First-principles data

When a free-standing 0.95 nm diameter [001] nanowire of PtSi in Pnma (28 atoms per repeat, as Pt14Si14) is calculated with r2SCAN (remark: not checked against measurements; partly reconstructed from the ideal cut), the energy per atom relative to the bulk crystal at 0 K is 0.684 eV atom⁻¹ and the excess energy per unit nominal surface area at 0 K is 1.72 J m-2.
We ran HSE06 on r²SCAN geometries on an O atom (bonded to 4 In; 2.55 Å from the defect) at two interstitial H from a split H2 (charge 0; as one H on metal and a hydroxyl; the metals nearest to either H are In at 1.9 Å, In at 2.1 Å, In at 2.6 Å, In at 2.6 Å and In at 3.1 Å) in amorphous form of In2O3 (remark: such values missed their lab check; a learned potential made the glass; includes a lasting rearrangement of the glass; the sign means little, as η is near 1) and found that its nuclear quadrupole coupling constant C_Q of ¹⁷O is 2.19 MHz.
When GaMe3 adsorbed on bare Ge(111), with adatoms and rest atoms (2×2) (coverage 0.60 per nm², intact) is calculated with r²SCAN+rVV10 (remark: at best metastable, as a reacted form is lower in r2SCAN+rVV10), the shortest Ga_ads–Ge_surf bond distance is 2.64 angstrom and the largest change in Ga–C bond distance upon adsorption is 0.030 angstrom.
We ran r²SCAN with a full core hole on an O atom (neighbours Zn at 2.01 Å (which has 4 O), Zn at 2.10 Å (4 O), In at 2.13 Å (4 O), In at 2.28 Å (6 O); 2.85 Å from the defect) at an O vacancy (charge 0; the missing O was bonded to 1 In, 1 Ga and 2 Zn; nearest metals Ga at 1.6 Å, Zn at 1.8 Å, In at 2.2 Å, Zn at 2.6 Å and Ga at 3.5 Å) in low-density a-InGaZnO4 model with ρ = 5.53 g·cm⁻³ (1 eV broadening, energy scale calibrated to ZnO's measured peak) (remark: such values missed their lab check; a learned potential made the glass) and found that its O K-edge absorption threshold (taken at a cross-section of 0.25 Mb) is 531.48 eV, its centre of gravity of the oxygen K-edge X-ray absorption spectrum over 528–548 eV is 538.03 eV, its oxygen K-edge absorption peak energy (1st of 4 peaks) is 532.6 eV, its photon energy of O K-edge absorption peak 2 of 4 is 534.5 eV, its E_peak (O K-edge absorption, peak 3 of 4) is 538.2 eV and its energy of the 4th of 4 peaks in the oxygen K-edge X-ray absorption spectrum is 542.0 eV.
When Cu_Mo at the coincidence interface of tetragonal MoSi2(110) with wurtzite AlN(000-1) terminated by N (one solute atom per 0.71 nm², matched at 4:9 surface cells, rotated by 0.1°, AlN strained by -2.8% and -3.1%) is calculated with RPBE (remark: the same calculation in r2SCAN missed its lab check; an idealized interface, with no sites tried inside the AlN; may depend strongly on the coverage; the conductor would break within itself first; the fracture surfaces are metastable), the solute-induced change in the work of separation per solute atom in the Rice-Wang model, solute on the MoSi2 side after fracture (negative = embrittling) is -1.96 eV.
When the reaction Si-H* + Al(OiPr)3 → Si-Al(OiPr)2* + iPrOH (ligand exchange on a hydrogen-ended surface) on Si(100)-(2×1), with one H on each dimer atom (1.18 nm² cell) is calculated with r²SCAN+rVV10 (remark: crowded by its periodic images), the zero-point correction to the barrier height measured from the adsorbed reactants is -0.07 eV and the vibrational zero-point contribution to the saddle-point energy relative to the reactants at infinite separation is -0.07 eV.
When Si/Ti-terminated C54-TiSi2(131) with one Ti atom at 2.8 Å depth replaced by Br (axes a < b < c, Br relaxes off the site) is calculated with rev-vdW-DF2 (remark: this method missed its lab check on pure metals; a host atom moved far off its site; metastable, as a structure with a displaced host atom lies over 1 eV lower), the energy to replace one titanium atom with bromine, referred to gaseous HBr less half a molecule of H2 and to solid titanium is 4.98 eV.
When the Au_4 cluster on the bare CoSi2(111) surface, Si-Co-Si trilayer termination (lowest form found, unreacted with the surface) is calculated with RPBE (remark: the same calculation in r2SCAN+rVV10 missed its lab check), the island binding energy per atom with respect to well-separated adatoms (> 0 if bound) is -0.28 eV, the binding energy of one atom to the rest of the adsorbed cluster, relative to an isolated adatom (positive if bound) is -0.20 eV, the energy per atom relative to the bulk metal is -0.18 eV, the per-atom atomisation energy of the adsorbed cluster into gas-phase atoms, leaving the clean slab is 2.64 eV and the energy to split into supported clusters of 2 and 2 atoms is -0.09 eV.